At the LDA level, Co2 Mn1 Sn4 (R$\bar{3}$m) shows a calculated energy gap of 0.00 eV. According to BEEF-vdW, W4AlC2As (P-6m2) has a calculated energy gap of 0.00 eV. According to vdW-DF2, O1-nickel dioxide (P$\bar{3}$m1) (+0.8% uniaxial strain along [1-100]) (remark: doubtful: it relaxed to a cell whose proportions differ from the given one's by over 8%) has a calculated energy gap of 0.70 eV. At the HISS level, B2 Cr1 Mo1 (Amm2) shows a calculated energy gap of 0.00 eV. According to B3PW91, Mg1 N2 Ti1 (R$\bar{3}$m) (at 1.5 GPa) has a calculated energy gap of 1.72 eV. According to HSEsol, Ga1 Hg3 Sr1 (I4mm) (-1.5% uniaxial strain along [100]) has a calculated energy gap of 0.00 eV. At the HSE12 level, Cs2WO4 (I-42m) shows a calculated energy gap of 6.07 eV. At the HSE06 level, Mg3 S1 Te2 (P$\bar{3}$m1) shows a calculated energy gap of 1.11 eV. At the HSE06 level, Be1 Cd4 Te5 (R3m) shows a calculated energy gap of 1.74 eV. According to PBEsol+D4, AuLi2PSe4 (I-42m) has a calculated energy gap of 0.86 eV. According to PBEsol, Cd1 N1 Sc3 (Pm$\bar{3}$m) has a calculated energy gap of 0.00 eV. At the r2SCAN level, Co4 Fe3 Ge1 (P4/mmm) (at 4 GPa) shows a calculated energy gap of 0.00 eV. At the PBEsol level, Ag1 O2 Pd1 (Pmmm) shows a calculated energy gap of 0.00 eV. According to HSE06, A15 V$_3$Ge (+1.2% shear strain between [001] and [110]) has a calculated energy gap of 0.00 eV. In the lab, unstrained V3Ge (A15, Pm-3n) shows a band gap of 0 eV (a metal, no gap). According to HSE06, Cs2 Pt1 S1 Se1 (Imm2) has a calculated energy gap of 2.20 eV. According to HSE06, Ag1 Sc1 Se3 Zn1 (Cm) has a calculated energy gap of 2.26 eV.